Computed values

When interstitial F in a TiN(001)/m-HfO2(010)/TiN(001) stack (2.3 Å inside the electrode from interface 1, 9.4×10¹³ per cm²) is calculated with HSE06 (remark: one site in one model; the defect moves or rebonds away from this site; only its sign was checked against measurements), the electron barrier shift (positive for an increase in effective work function) is 0.00 eV. We ran LAK on an N vacancy in a stack of orthorhombic Hf0.5Zr0.5O2 between TiN(111) electrodes with 5.6 more O per nm² (3.5 Å inside the electrode from interface 1, at a site bonded to 6 Ti, 6.3×10¹³ per cm²) (remark: one site in one model; the oxide holds a little charge at the Fermi level; only its sign was checked against measurements) and found that its electron barrier shift (positive for an increase in effective work function) is -0.01 eV. We ran PBEsol on Cl_O in a stack of (001)-oriented m-HfO2 between (001)-oriented TaC electrodes (2.3 Å from the electrode's outer plane at interface 1, at a site bonded to 2 Hf + 1 Ta, 7.5×10¹³ per cm²) (remark: one site in one model; another form of the defect shifts it differently; includes a wider rearrangement of the stack; only its sign was checked against measurements) and found that its electron barrier shift (positive for an increase in effective work function) is 0.35 eV. We ran r2SCAN on the O vacancy in TaN(001)/a-HfO2/TaN(001) (3.8 Å from the electrode's outer plane at interface 1, in the amorphous HfO2, at a site bonded to 3 Hf, 8.0×10¹³ per cm²) (remark: one site in one model; only its sign was checked against measurements) and found that its electron barrier shift (positive for an increase in effective work function) is -0.02 eV. When interstitial H in a stack with an a-Al2O3 dielectric and Ru(0001) top and bottom electrodes (1.1 Å from the electrode's outer plane at interface 1, 10.5×10¹³ per cm²) is calculated with HSE06 (remark: one site in one model; run without spin; only its sign was checked against measurements), the electron barrier shift (positive for an increase in effective work function) is 0.02 eV. When O_i in an a-Ta2O5 stack with TiN(001) electrodes on both sides (1.9 Å from the electrode's outer plane at interface 1, 8.6×10¹³ per cm²) is calculated with HSE06 (remark: one site in one model; the defect moves or rebonds away from this site; another form of the defect shifts it differently; only its sign was checked against measurements), the electron barrier shift (positive for an increase in effective work function) is 0.12 eV. When substitutional Cl_O in the a-Al2O3-based stack between TaN(001) electrodes, O excess 4.8 nm⁻² (2.0 Å from the electrode's outer plane at interface 1, at a site bonded to 2 Al + 1 Ta, 8.0×10¹³ per cm²) is calculated with HSE06 (remark: one site in one model; only its sign was checked against measurements), the electron barrier shift (positive for an increase in effective work function) is -0.18 eV. When F interstitial in an amorphous SiO2 stack sandwiched between TiN(001) electrodes, with 1.7 more O atoms per nm² (2.0 Å from the electrode's outer plane at interface 1, 8.6×10¹³ per cm²) is calculated with PBEsol (remark: one site in one model; only its sign was checked against measurements), the electron barrier shift (positive for an increase in effective work function) is 0.27 eV.